GaN, Mn-on-Ga substitution, total magnetization (μB): 3 for q = +1, 4 for q = 0 by HSE06 + one-dimensional multiphonon theory (remark: from an extrapolated curve; other routes probably dominate; such values missed their lab check badly, and real capture can be far faster) -> electron capture cross section by direct multiphonon emission at 300 K for the defect in charge state +1 3.9e-23 cm², electron capture cross section by direct multiphonon emission at 150 K for the defect in charge state +1 1.4e-23 cm², electron capture cross section by direct multiphonon emission at 450 K for the defect in charge state +1 2.1e-22 cm², direct multiphonon rate coefficient for electron capture at T = 300 K into the defect with initial charge q = +1 1e-15 cm³/s, apparent activation energy for thermally activated electron capture, from σ<sub>n</sub>(T) near 300 K, capture at charge +1 0.08 eV
monoclinic HfO<sub>2</sub> (space group P2<sub>1</sub>/c, no. 14), Nb–vacancy complex (Nb<sub>Hf</sub>–V<sub>O</sub>), at the O site with 3 Hf neighbors (average distance 2.08 Å), spin moment 0 μB in the +3 charge state and 1 μB in the +2 charge state by HISS + one-dimensional multiphonon theory with HSE06 coupling (remark: the pair isn't bound at some charges; from an extrapolated curve; other routes probably dominate; such values missed their lab check badly, and real capture can be far faster) -> electron capture cross section by direct multiphonon emission at 300 K for the defect in charge state +3 7.1e-21 cm²
quartz (SiO<sub>2</sub>) (space group P3<sub>2</sub>21, no. 154), S–vacancy complex (S<sub>O</sub>–V<sub>O</sub>), M<sub>tot</sub> = 1 μ_B at q = +1, M<sub>tot</sub> = 0 μ_B at q = 0, metastable state at q = +1 by r2SCAN + one-dimensional multiphonon theory with HSE06 coupling (remark: one charge is never the lowest (negative U); depends on where the coupling is taken; such values missed their lab check badly, and real capture can be far faster) -> σ<sub>p</sub>(T = 300 K) for direct multiphonon capture of a hole at a defect of charge 0 6.7e-15 cm²
GaAs, Re-on-Ga substitution, total magnetization (μB): 1 for q = +1, 0 for q = 0 by DD-r2SCAN + one-dimensional multiphonon theory with HSE06 coupling (remark: from an extrapolated curve; other routes probably dominate; such values missed their lab check badly, and real capture can be far faster) -> σ<sub>p</sub>(T = 300 K) for direct multiphonon capture of a hole at a defect of charge 0 1.4e-19 cm²